Computed values

H interstitial near the amorphous HfO2/amorphous In2O3 interface, 0.9 Å into the amorphous In2O3 from interface 1, bonded to 1 O at charge +1, bonded to 1 In at charge -1
functional: HSE06
remark: one site in one model; one charge is only metastable; its depth differs with its charge; this method missed its lab check
E(+1/-1) − E_V, with E_V of amorphous In2O3: 3.63 eV
E_CBM(a-In2O3) − ε(+1/-1): -1.59 eV
E(+1/-1) − E_V, with E_V of amorphous HfO2: 3.91 eV
E_CBM(a-HfO2) − ε(+1/-1): 1.65 eV